First-principles data

the encounter complex of the gas-phase protolysis MoO₂F₂ + (CH₃)₂NNH₂ → MoO₂(CH₃N(CH₃)NH)F + HF (singlet) was studied in PW6B95-D3(BJ)//ωB97X-D3(BJ) (remark: not checked against measurements), where its enthalpy at 298 K relative to the separated reactants equals -100.4 kJ/mol.